According to r2SCAN on r2SCAN+rVV10 geometries, the reaction Sn-O + H2 → Sn-H + H-O of one molecule with one Sn-O bond in amorphous-phase SnO2 (at one typical bond) (remark: barely checked against measurements; a learned potential made the glass; probably about 0.2 eV too low, to judge by coupled cluster on molecules; the search is unsure in glasses with a metal; reducing the cations instead may be far more favourable; many such bonds gave no path; the attacked bond doesn't fully break) has a transition-state energy (relative to the free gas and the empty glass) of 2.24 eV. According to RPBE//r2SCAN+rVV10, the etch step (*N)3Si(NH2) + HF(g) + H2O(g) → (*N)2SiF(NH2) + *NH + H2O(g) (HF breaking the Si-N back bond, with H2O as the proton's relay) on amorphous Si3N4 surface terminated with 4.3 NH2 and 4.3 NH per nm² (Si site with initial Si-N bond lengths of 1.72, 1.75, 1.77 and 1.77 Å, cleavage of the 1.77 Å bond, 1.16 nm² surface cell) (remark: r2SCAN+rVV10 missed its lab check on barriers; a higher saddle may lie on the way; a lower path may exist; its edge-sharing tetrahedra may be unusually reactive; one patch of a glass that a learned potential made; one site of one small amorphous model; the surface is metastable, as it has a lower form) has a transition-state energy (relative to the separated reactants) of 1.11 eV. According to r2SCAN+rVV10, the reaction Si-O + HBr → Si-Br + H-O of one molecule with one Si-O bond in a-SiOₓ (x = 1.75, Si40O70 model) (single typical bond, r = 1.63 Å, nearest neighbors 3 O + 1 Si for the attacked Si and 2 Si for the leaving O, θ(Si–O–Si) = 147°) (remark: barely checked against measurements; the glass is a bond-switching model; probably about 0.2 eV too low, to judge by coupled cluster on molecules; the attacked bond doesn't fully break; a higher saddle may lie on the way) has a transition-state energy (relative to the free gas and the empty glass) of 1.53 eV and an activation barrier (from the molecule's lowest state beside the bond) of 0.74 eV. According to r2SCAN+rVV10, the reaction Hf-O + H2 → Hf-H + H-O of one molecule with one Hf-O bond in amorphous-phase HfAl2O5 (one typical site: 2.11 Å bond, attacked Hf with 8 O neighbors, leaving O with 2 Al and 1 Hf neighbors, angles to the bond 106° and 113°) (remark: barely checked against measurements; a learned potential made the glass; other bonds change too; probably about 0.2 eV too low, to judge by coupled cluster on molecules; the search is unsure in glasses with a metal; the attacked bond doesn't fully break) has a transition-state energy (relative to the free gas and the empty glass) of 2.40 eV and an activation barrier (from the molecule's lowest state beside the bond) of 0.97 eV. At the rev-vdW-DF2 on r2SCAN+rVV10 geometries level, the reaction Se-Se + HF → Se-F + H-Se of one molecule with one Se-Se bond in amorphous-phase As2Se3 (lowest obtained in a survey of bonds of the same type) (remark: barely checked against measurements; a learned potential made the glass; probably about 0.2 eV too low, to judge by coupled cluster on molecules; the attacked bond doesn't fully break; a higher saddle may lie on the way) shows a transition-state energy (relative to the free gas and the empty glass) of 1.24 eV. According to r2SCAN+rVV10, the reaction Si-N + HBr → Si-Br + H-N of one molecule with one Si-N bond in amorphous-phase Si4O5N2 (one typical site, r(Si–N) = 1.73 Å, CN of attacked Si = 2 O + 2 N, CN of leaving N = 3 Si, θ(Si–N–Si) = 107°, 129° from the reacting bond) (remark: barely checked against measurements; a learned potential made the glass; probably about 0.2 eV too low, to judge by coupled cluster on molecules; the highest of 2 saddles; the attacked bond doesn't fully break) has a transition-state energy (relative to the free gas and the empty glass) of 1.58 eV and an activation barrier (from the molecule's lowest state beside the bond) of 2.01 eV. According to PBE0-D3(BJ) on r2SCAN+rVV10 geometries, the reaction S-S + NH3 → S-NH2 + H-S of one molecule with one S-S bond in amorphous GeS2 (lowest found in a search over such bonds) (remark: barely checked against measurements; a learned potential made the glass; probably about 0.2 eV too low, to judge by coupled cluster on molecules) has a transition-state energy (relative to the free gas and the empty glass) of 0.46 eV. At the ωB97M-V//r2SCAN+rVV10 level, the etch step (*C)2(*CH)CH + H(g) → (*C)2CH2 + *CH• (H• breaking the C-C dimer bond) on diamond(100)-(2×1), with one H on each dimer atom (1.01 nm² cell) (remark: r2SCAN+rVV10 missed its lab check on barriers; semilocal DFT tends to lower or remove radicals' barriers) shows a transition-state energy (relative to the separated reactants) of 1.74 eV and a reverse barrier of 2.34 eV. According to PBE0-D3(BJ) on r2SCAN+rVV10 geometries, the reaction Ge-Se + H2O → Ge-OH + H-Se of one molecule with one Ge-Se bond in amorphous-phase GeSe2 (local geometry of one site selected for a low transition state: Ge–Se 2.34 Å, Ge–Se–Ge 103°, 4 Se nearest neighbours at the attacked Ge, 2 Ge at the leaving Se) (remark: barely checked against measurements; a learned potential made the glass; probably about 0.2 eV too low, to judge by coupled cluster on molecules; the highest of 2 saddles) has a transition-state energy (relative to the free gas and the empty glass) of 0.47 eV and an activation barrier (from the molecule's lowest state beside the bond) of 0.37 eV. At the HSE06-D3(BJ)//r2SCAN+rVV10 with a ωB97M-V cluster correction level, the etch step (*Si)3SiH + Br(g) → (*Si)3Si• + HBr(g) (Br• taking H) on Si(111) with a single hydrogen atom chemisorbed on each first-layer silicon atom (simulation box with 1.15 nm² in-plane area) (remark: r2SCAN+rVV10 missed its lab check on barriers; a barrierless path may exist; semilocal DFT tends to lower or remove radicals' barriers; the saddle may be that of another motion; without the halogen atom's spin-orbit coupling) shows a transition-state energy (relative to the separated reactants) of -0.46 eV. According to rev-vdW-DF2//r2SCAN+rVV10, the reaction O-H* + TiCl4 → O-TiCl3* + HCl (first ligand exchange) on hydroxylated hexagonal La2O3(0001) with a surface OH concentration of 10.0 × 10¹⁴ cm⁻² (slab model with a 1.20 nm² lateral cell) (remark: r2SCAN+rVV10 missed its lab check on barriers; the products lie above the transition state; the saddle covers only part of the step) has a transition-state energy (relative to the separated reactants) of -2.43 eV. At the rev-vdW-DF2 on r2SCAN+rVV10 geometries level, the reaction B-O + H2 → B-H + H-O of one molecule with one B-O bond in BSG oxide with a 4:15 B-to-Si atomic ratio (simulation cell Si30B8O72) (one site chosen for a low-lying TS, bond length 1.37 Å, attacked B neighbors: 3 O, leaving O neighbors: 1 B + 1 Si, B–O–Si angle: 125°) (remark: barely checked against measurements; the glass is a bond-switching model; probably about 0.2 eV too low, to judge by coupled cluster on molecules; the attacked bond doesn't fully break) shows a transition-state energy (relative to the free gas and the empty glass) of 1.81 eV and an activation barrier (from the molecule's lowest state beside the bond) of 1.88 eV. At the PBE0-D3(BJ) on r2SCAN+rVV10 geometries level, the reaction Mg-O + HF → Mg-F + H-O of one molecule with one Mg-O bond in amorphous-phase MgAl2O4 (for one 2.01 Å bond chosen for a low-energy transition state, attacked Mg bonded to 5 O, leaving O bonded to 2 Al and 1 Mg at 98° and 151° to that bond) (remark: barely checked against measurements; a learned potential made the glass; probably about 0.2 eV too low, to judge by coupled cluster on molecules; the search is unsure in glasses with a metal; the attacked bond doesn't fully break) shows a transition-state energy (relative to the free gas and the empty glass) of -0.36 eV. According to r2SCAN on r2SCAN+rVV10 geometries, the reaction Si-Si + H2S → Si-SH + H-Si of one molecule with one Si-Si bond in amorphous Si:H at 10 at.% H concentration (cell composition H12Si108) (lowest obtained in a survey of bonds of the same type) (remark: barely checked against measurements; a learned potential made the glass; some cells of the glass have a lower form; probably about 0.2 eV too low, to judge by coupled cluster on molecules) has a transition-state energy (relative to the free gas and the empty glass) of 0.79 eV. According to rev-vdW-DF2//r2SCAN+rVV10, the reaction O-H* + InMe3 → O-InMe2* + CH4 (first ligand exchange) on hydroxylated wz-ZnO(10-10) surface bearing 3.0 terminal and 3.0 bridging OH plus 3.0 H2O per nm² (slab model with a 1.34 nm² lateral cell) (remark: r2SCAN+rVV10 missed its lab check on barriers) has a transition-state energy (relative to the separated reactants) of -0.24 eV and a reverse barrier (from the adsorbed products) of 1.85 eV. According to PBE0-D3(BJ) on r2SCAN+rVV10 geometries, the reaction Si-C + H2S → Si-SH + H-C of one molecule with one Si-C bond in OSG (SiCOH) with a Si-CH2-Si to Si-O-Si ratio of 1:3 (Si32C16O48H32 cell) (1.85 Å bond selected for a low-energy activated complex, first shell of 2 O and 2 C for the attacked Si, 2 H and 2 Si for the leaving C, Si–C–neighbor angles 106°, 111°, 114°) (remark: barely checked against measurements; the glass is a bond-switching model; probably about 0.2 eV too low, to judge by coupled cluster on molecules) has a transition-state energy (relative to the free gas and the empty glass) of 1.79 eV and an activation barrier (from the molecule's lowest state beside the bond) of 2.40 eV. According to r2SCAN+rVV10, the reaction Si-O + H2 → Si-H + H-O of one molecule with one Si-O bond in densified amorphous SiO2 (at one 1.61 Å bond picked as typical, with the attacked Si bonded to 4 O, and the leaving O to 2 Si at an angle of 142° to the bond) (remark: barely checked against measurements; the glass is a bond-switching model; probably about 0.2 eV too low, to judge by coupled cluster on molecules) has a transition-state energy (relative to the free gas and the empty glass) of 2.78 eV and an activation barrier (from the molecule's lowest state beside the bond) of 2.74 eV. At the PBE0-D3(BJ) on r2SCAN+rVV10 geometries level, the reaction Si-O + H2S → Si-SH + H-O of one molecule with one Si-O bond in amorphous-phase HfSiO4 (one site chosen for a low-lying TS, bond length 1.63 Å, attacked Si neighbors: 4 O, leaving O neighbors: 1 Si + 1 Hf, Si–O–Hf angle: 121°) (remark: barely checked against measurements; a learned potential made the glass; other bonds change too; probably about 0.2 eV too low, to judge by coupled cluster on molecules; the search is unsure in glasses with a metal; the highest of 2 saddles) shows a transition-state energy (relative to the free gas and the empty glass) of 1.05 eV. According to ωB97M-V//r2SCAN+rVV10, the reaction CH3(g) + H* → CH4(g) (abstraction by a radical) at a surface N adatom on H-covered AlN(0001)-2×2 with N adatoms (1.00 nm² cell) (remark: r2SCAN+rVV10 missed its lab check on barriers; a higher saddle may lie on the way; the barrier may be largely the molecule's release from another site) has a transition-state energy (relative to the separated reactants) of 0.68 eV and a reverse barrier (from the adsorbed products) of 0.31 eV. At the r2SCAN+rVV10 level, the reaction La-O + CH3OH → La-OCH3 + H-O of one molecule with one La-O bond in amorphous-phase LaAlO3 (one typical site: 2.33 Å bond, attacked La with 7 O neighbors, leaving O with 1 Al and 2 La neighbors, angles to the bond 98° and 131°) (remark: barely checked against measurements; a learned potential made the glass; other bonds change too; probably about 0.2 eV too low, to judge by coupled cluster on molecules; the search is unsure in glasses with a metal; the attacked bond doesn't fully break; includes a lasting rearrangement of the glass; a higher saddle may lie on the way) shows a transition-state energy (relative to the free gas and the empty glass) of 1.81 eV. According to PBE0-D3(BJ) on r2SCAN+rVV10 geometries, the reaction Si-N + H2 → Si-H + H-N of one molecule with one Si-N bond in amorphous hydrogenated silicon carbonitride (a-SiCN:H) containing 21 at.% hydrogen (Si46N32C26H28 model) (one representative bond, d(Si–N) = 1.79 Å, forming ∠Si–N–Si = 115° and 124°, attacked Si bound to 4 N, leaving N to 3 Si) (remark: barely checked against measurements; the glass is a bond-switching model; this glass's gap and easiest reactions may be those of defects; probably about 0.2 eV too low, to judge by coupled cluster on molecules) has a transition-state energy (relative to the free gas and the empty glass) of 2.30 eV and an activation barrier (from the molecule's lowest state beside the bond) of 1.94 eV. According to PBE0-D3(BJ) on r2SCAN+rVV10 geometries, the reaction Si-CH3 + CH3OH → Si-OCH3 + CH4 of one molecule with one Si-CH3 bond in carbon-doped oxide (SiCOH) with one CH3 per Si (amorphous Si22C22O33H66 model) (mean from a sample of 3 typical bonds) (remark: barely checked against measurements; the glass is a bond-switching model; probably about 0.2 eV too low, to judge by coupled cluster on molecules) has a transition-state energy (relative to the free gas and the empty glass) of 2.03 eV and an activation barrier (from the molecule's lowest state beside the bond) of 2.17 eV. According to r2SCAN+rVV10, the reaction Si-C + HBr → Si-Br + H-C of one molecule with one Si-C bond in amorphous Si40C44H60 (SiC:H, [H] = 42 at.%) (one site picked for a low TS, d(Si–C) = 1.9 Å, CN(attacked Si) = 4 C, CN(leaving C) = 4 Si, ∠Si–C–Si = 84°, 104°, 136° to the bond) (remark: barely checked against measurements; the glass is a bond-switching model; probably about 0.2 eV too low, to judge by coupled cluster on molecules; the highest of 2 saddles) has a transition-state energy (relative to the free gas and the empty glass) of 0.48 eV. At the r2SCAN on r2SCAN+rVV10 geometries level, the reaction Si-O + HCl → Si-Cl + H-O of one molecule with one Si-O bond in amorphous La2Si2O7 (at one 1.69 Å bond picked as typical, with the attacked Si bonded to 4 O, and the leaving O to 2 Si and 1 La at angles of 90° and 135° to the bond) (remark: barely checked against measurements; a learned potential made the glass; other bonds change too; probably about 0.2 eV too low, to judge by coupled cluster on molecules; the search is unsure in glasses with a metal; the highest of 3 saddles; leaves out any barrier to the bond's final parting; includes a lasting rearrangement of the glass) shows a transition-state energy (relative to the free gas and the empty glass) of 3.63 eV.